DFT results

HSE06 ΔSCF on r2SCAN+rVV10 geometries gives a Hf atom (bonded to 4 N and C, and to 2 O of the surface) of intact adsorbed Hf(NEtMe)4 on hydroxylated monoclinic HfO2(-111), with 2.3 terminal OH and 2.3 bridging OH per nm² (coverage 0.76 per nm²) (remark: its lab check passed, but had no case like this; its calibration, in a metal, may not carry over; less sure for a transition metal in a compound) a core-level Hf 4f7/2 binding energy (from the vacuum level of the adsorbate-free surface, calibrated to one measured line) of 20.93 eV.